- Mo2SiP (space group P21/c), 2 + 2 superlattice: AM05 (remark: doubtful: the average over energy may be far from the value at the Fermi level itself, and can even change the other way) density of states within about 0.4 eV of the Fermi energy 0.528 states/eV per atom
- orthorhombic Y<sub>2</sub>PtAl (space group Amm2): WC density of states within about 0.4 eV of the Fermi energy 0.946 states/eV per atom
- orthorhombic HfTaSi (space group Ima2): r2SCAN+SOC density of states within about 0.4 eV of the Fermi energy 0.491 states/eV per atom
- tetragonal CoAuCuIn (space group P4<sub>2</sub>/mmc): DFT (PBEsol) (remark: not the ground state; doubtful) density of states within about 0.4 eV of the Fermi energy 0.721 states/eV per atom